Simulation summary

compound & space group & method & result \\
\hline
AsCHfTa & P-6m2, no. 187 & r2SCAN meta-GGA & ωp 2.38 eV; Fermi velocity vF (rms) 4.70 ×10⁵ m/s; figure of merit ρ0λ 48.5 ×10⁻¹⁶ Ω m²; smallest principal plasma frequency 2.19 eV; ħω_p (max) 2.47 eV; resistivity × MFP along the best axis 44.6 ×10⁻¹⁶ Ω m² \\
Ag4MgSr2Zn3 & P-4m2, no. 115 & r2SCAN meta-GGA & ωp 5.35 eV; Fermi velocity vF (rms) 7.43 ×10⁵ m/s; figure of merit ρ0λ 14.0 ×10⁻¹⁶ Ω m²; smallest principal plasma frequency 5.07 eV; ħω_p (max) 5.49 eV; resistivity × MFP along the best axis 12.8 ×10⁻¹⁶ Ω m² \\
In2Ni4Sr3 & C2/m, no. 12 & r2SCAN meta-GGA & ωp 3.47 eV; Fermi velocity vF (rms) 3.85 ×10⁵ m/s; figure of merit ρ0λ 17.0 ×10⁻¹⁶ Ω m²; smallest principal plasma frequency 2.03 eV; ħω_p (max) 4.53 eV; resistivity × MFP along the best axis 11.1 ×10⁻¹⁶ Ω m² \\
Mg3In6Sn2 & P1 & r2SCAN meta-GGA & ωp 5.79 eV; Fermi velocity vF (rms) 8.78 ×10⁵ m/s; figure of merit ρ0λ 13.7 ×10⁻¹⁶ Ω m²; smallest principal plasma frequency 5.11 eV; ħω_p (max) 6.41 eV; resistivity × MFP along the best axis 11.6 ×10⁻¹⁶ Ω m² \\
Ni4Si3Y2Zn & P-4m2, no. 115 & r2SCAN meta-GGA & ωp 4.44 eV; Fermi velocity vF (rms) 4.50 ×10⁵ m/s; figure of merit ρ0λ 11.7 ×10⁻¹⁶ Ω m²; smallest principal plasma frequency 3.67 eV; ħω_p (max) 4.78 eV; resistivity × MFP along the best axis 9.93 ×10⁻¹⁶ Ω m² \\
GaNi2Ta & P63/mmc, no. 194 & r2SCAN meta-GGA & ωp 2.92 eV; Fermi velocity vF (rms) 2.84 ×10⁵ m/s; figure of merit ρ0λ 19.3 ×10⁻¹⁶ Ω m²; smallest principal plasma frequency 2.22 eV; ħω_p (max) 3.21 eV; resistivity × MFP along the best axis 16.8 ×10⁻¹⁶ Ω m² \\
Ag4GeSn3Sr2 & P-4m2, no. 115 & r2SCAN meta-GGA & ωp 5.04 eV; Fermi velocity vF (rms) 7.70 ×10⁵ m/s; figure of merit ρ0λ 15.4 ×10⁻¹⁶ Ω m²; smallest principal plasma frequency 4.33 eV; ħω_p (max) 5.37 eV; resistivity × MFP along the best axis 13.5 ×10⁻¹⁶ Ω m² \\
FeIr4Si3Y2 & P-4m2, no. 115 & r2SCAN meta-GGA & ωp 2.23 eV; Fermi velocity vF (rms) 2.71 ×10⁵ m/s; figure of merit ρ0λ 28.9 ×10⁻¹⁶ Ω m²; smallest principal plasma frequency 1.79 eV; ħω_p (max) 2.42 eV; resistivity × MFP along the best axis 24.9 ×10⁻¹⁶ Ω m² \\
Ga2Sr3Zn & Cmmm, no. 65 & r2SCAN meta-GGA & ωp 4.83 eV; Fermi velocity vF (rms) 6.63 ×10⁵ m/s; figure of merit ρ0λ 14.8 ×10⁻¹⁶ Ω m²; smallest principal plasma frequency 4.70 eV; ħω_p (max) 5.05 eV; resistivity × MFP along the best axis 13.6 ×10⁻¹⁶ Ω m² \\
Au3Ga & Imm2, no. 44 & r2SCAN meta-GGA & ωp 7.11 eV; Fermi velocity vF (rms) 10.6 ×10⁵ m/s; figure of merit ρ0λ 10.9 ×10⁻¹⁶ Ω m²; smallest principal plasma frequency 7.05 eV; ħω_p (max) 7.16 eV; resistivity × MFP along the best axis 9.75 ×10⁻¹⁶ Ω m² \\
Cd3Y & Fm-3m, no. 225 & r2SCAN meta-GGA & ωp 5.39 eV; Fermi velocity vF (rms) 9.07 ×10⁵ m/s; figure of merit ρ0λ 15.5 ×10⁻¹⁶ Ω m² \\
CuMnPtO6 & C2/c & r²SCAN+U & ωp 1.19 eV; Fermi velocity vF (rms) 1.57 ×10⁵ m/s; figure of merit ρ0λ 59.4 ×10⁻¹⁶ Ω m²; smallest principal plasma frequency 0.86 eV; ħω_p (max) 1.58 eV; resistivity × MFP along the best axis 36.7 ×10⁻¹⁶ Ω m² \\